Cs1 Ir1 Nb1 O6 (Imma) was studied in r²SCAN, where its volume per atom equals 15.4 Å^3/atom.

Within r²SCAN, Al2 Y1 Zn1 (Cmcm) is found to have a lightness in the CIE L*a*b* color space of 81, an a* of 0.00, a CIELAB b* of -1 and a CIELAB chroma C* of 1.

Within r²SCAN, Sr5Ag2Sn (I4/mcm) is found to have a reflectivity at 450 nm of 46 %, a reflectivity at 550 nm of 52 %, a reflectivity at 633 nm of 56 % and a reflectivity at 650 nm of 57 %.

TiTaO4 (Pc) was studied in r2SCAN+U, where its Bader partial charge averaged over Ti sites equals 2.12 e, its Bader partial charge averaged over Ta sites equals 3.02 e and its Bader partial charge averaged over O sites equals -1.28 e.

As1 Np1 S1 (P21/m) was studied in r²SCAN, where its μ_0M_s equals 0.70 T and its spin polarization at the Fermi level equals 54 %.

Within r²SCAN, Cu1 Ga1 Ir1 Pd1 (F-43m) is found to have an imaginary part of the interband dielectric function at 0.5 eV of 21, an imaginary part of the interband dielectric function at 0.75 eV of 34, an imaginary part of the interband dielectric function at 1 eV of 29, an imaginary part of the interband dielectric function at 1.25 eV of 25, an imaginary part of the interband dielectric function at 1.5 eV of 26 and an imaginary part of the interband dielectric function at 2 eV of 18.

Au2 Ba5 Mg1 (I4/mcm) was studied in r²SCAN, where its formation energy equals -0.43 eV atom⁻¹.

Within r²SCAN, B1 Mg2 N3 Zn1 (P63/mmc) is found to have a linear pressure coefficient of Eg of 10.3 meV/GPa, a theoretical derivative of the band gap with respect to ln V of -1.23 eV, a theoretical V(∂Eg^dir/∂V) of -1.23 eV and a bulk modulus of 119 GPa.

Cs2CuCmBr6 (Fm-3m) was studied in r2SCAN+rVV10, where its splitting between the top valence band and the next same-spin band equals 0.00 eV.

Dy1 Fe6 Ga6 (Immm) was studied in r²SCAN (remark: 4f moments left out), where its fractional change in magnetic moment per fractional change in volume equals 1.14 and its bulk modulus equals 123 GPa.

Cu4 La3 Pt2 (C2/m) was studied in r²SCAN, where its reflectivity at 450 nm equals 49 %, its reflectivity at 550 nm equals 43 %, its reflectivity at 633 nm equals 42 % and its reflectivity at 650 nm equals 45 %.

As1 Ba6 Br3 Se2 (C2/m) was studied in r2SCAN+rVV10, where its volume per atom equals 36.1 Å^3/atom.

Within r²SCAN, Fr1 N2 V1 (Fd-3m) is found to have a formation energy of -0.89 eV atom⁻¹.

Ca3 K2 O10 Si3 (P-1) was studied in HSE06, where its theoretical band gap equals 5.85 eV.

As2 Ni7 Sb2 Ti1 (I4/mmm) was studied in r²SCAN, where its theoretical band gap with SOC equals 0.00 eV.

F6 Ga1 Pb1 Rb1 (P312) was studied in r²SCAN, where its electron effective mass mn* (density of states) equals 1.2 m_0, its effective DOS Nc (T = 300 K) equals 3.2e+19 cm⁻³, its ΔE to next CB equals 2.28 eV, its hole effective mass mp* equals 7.2 m_0, its density of states effective mass of holes equals 14 m_0 and its effective density of states at the valence band edge at 300 K equals 1.2e+21 cm⁻³.